gaseous GaMe2(NSi2H6), name: (disilylamido)dimethylgallium
functional: r2SCAN-D4//ωB97X-D3(BJ)
remark: not checked against measurements
adiabatic ionization energy: 8.28 eV
adiabatic electron affinity: 0.48 eV
anion vertical detachment energy: 1.50 eV

gaseous SiBrI3, name: bromotriiodosilane
functional: CCSD(T)//ωB97X-D3(BJ)
remark: not checked against measurements
adiabatic ionization energy (the cation is rearranged): 9.25 eV
vertical electron affinity: 0.63 eV
adiabatic electron affinity: 1.66 eV
anion vertical detachment energy: 2.60 eV

gaseous Ga(NMe2), name: (dimethylamido)gallium
functional: CCSD(T)//ωB97X-D3(BJ)
remark: not checked against measurements
adiabatic ionization energy: 7.52 eV

gaseous AlCl2(NHMe), name: dichloro(methylamido)aluminium
functional: PBE0-D3(BJ)//ωB97X-D3(BJ)
remark: not checked against measurements
adiabatic ionization energy: 8.85 eV
adiabatic electron affinity: 0.73 eV
anion vertical detachment energy: 1.83 eV

gaseous Co(CO)(N2), name: carbonyl(dinitrogen)cobalt
functional: ωB97M-V//ωB97X-D3(BJ)
remark: not checked against measurements
adiabatic ionization energy: 6.50 eV

gaseous AsH(OiPr), name: hydrido(isopropoxo)arsenic
functional: ωB97M-V//ωB97X-D3(BJ)
remark: not checked against measurements
adiabatic ionization energy: 7.66 eV

gaseous RuMeCl2, name: dichloro(methyl)ruthenium
functional: r2SCAN-D4//ωB97X-D3(BJ)
remark: not checked against measurements; a ground state's spin is unsure
adiabatic ionization energy: 8.85 eV

gaseous WH3, name: tungsten trihydride
functional: B2GP-PLYP-D3(BJ)//ωB97X-D3(BJ)
remark: not checked against measurements; a ground state's spin is unsure
adiabatic ionization energy (the cation is rearranged): 8.55 eV

gaseous SbCl(OMe), name: chloro(methoxo)antimony
functional: ωB97M-V//ωB97X-D3(BJ)
remark: not checked against measurements
adiabatic ionization energy: 7.62 eV

gaseous AsHF2, name: difluoroarsine
functional: PBE0-D3(BJ)//ωB97X-D3(BJ)
remark: not checked against measurements
adiabatic ionization energy: 10.82 eV
adiabatic electron affinity: 0.86 eV
anion vertical detachment energy: 2.99 eV

gaseous CCl3Br, name: bromotrichloromethane
functional: r2SCAN-D4//ωB97X-D3(BJ)
remark: not checked against measurements
adiabatic ionization energy (the cation is in loosely held pieces): 9.93 eV
adiabatic electron affinity: 1.71 eV
anion vertical detachment energy: 2.83 eV

gaseous COS, name: carbonyl sulfide
functional: r2SCAN-D4//ωB97X-D3(BJ)
adiabatic ionization energy: 11.16 eV

gaseous SiOCl2, name: dichlorooxosilicon
functional: r2SCAN-D4//ωB97X-D3(BJ)
adiabatic ionization energy: 10.51 eV

gaseous CF3C
functional: ωB97M-V//ωB97X-D3(BJ)
remark: not checked against measurements
adiabatic ionization energy (the cation is rearranged): 8.37 eV

gaseous SiBr2I, name: dibromoiodosilyl radical
functional: PBE0-D3(BJ)//ωB97X-D3(BJ)
adiabatic ionization energy: 7.54 eV

gaseous CrCl2, name: chromium dichloride
functional: r2SCAN-D4//ωB97X-D3(BJ)
remark: not checked against measurements
adiabatic ionization energy: 9.33 eV
vertical electron affinity: 2.21 eV
adiabatic electron affinity: 2.55 eV

gaseous AlFI, name: fluoroiodoaluminium
functional: r2SCAN-D4//ωB97X-D3(BJ)
adiabatic ionization energy: 7.90 eV

gaseous Ti(CF3)(OMe)2, name: dimethoxo(trifluoromethyl)titanium
functional: ωB97M-V//ωB97X-D3(BJ)
remark: not checked against measurements
adiabatic ionization energy (the cation is rearranged): 6.16 eV

gaseous CCl2Br2, name: dibromodichloromethane
functional: r2SCAN-D4//ωB97X-D3(BJ)
remark: not checked against measurements; the ion is at best metastable
adiabatic ionization energy (the cation is rearranged): 9.90 eV

gaseous OPh, name: phenoxyl radical
functional: r2SCAN-D4//ωB97X-D3(BJ)
adiabatic ionization energy: 8.77 eV

gaseous FeOCl, name: chlorooxoiron
functional: PBE0-D3(BJ)//ωB97X-D3(BJ)
remark: not checked against measurements; the double hybrid and the other functionals disagree; a ground state's spin is unsure
adiabatic ionization energy: 10.37 eV

gaseous CoF2(OH), name: difluoro(hydroxo)cobalt
functional: r2SCAN-D4//ωB97X-D3(BJ)
remark: not checked against measurements; a ground state's spin is unsure
adiabatic ionization energy: 11.34 eV

gaseous MoOCl2(OH2), name: aquadichlorooxomolybdenum
functional: ωB97M-V//ωB97X-D3(BJ)
remark: not checked against measurements
adiabatic ionization energy: 8.09 eV

gaseous Cl, name: chlorine atom
functional: ωB97M-V//ωB97X-D3(BJ)
remark: not checked against measurements
adiabatic ionization energy: 12.99 eV